(101)-oriented YScAs surface [#129], 14.4-Å-thick slab / r2SCAN+SOC / workfunction 2.84 eV
NbWS₂Te₂ [#8], sheet, thickness 1 layer / HSEsol (remark: doubtful) / workfunction 5.20 eV
(111)-oriented Ni₆In₂N surface [#225], 4.3-Å-thick slab / r2SCAN / workfunction 4.81 eV
Pd6Cu5Ge [Cmmm], (010) surface, 18.9 Å film / HSE06 / workfunction 4.72 eV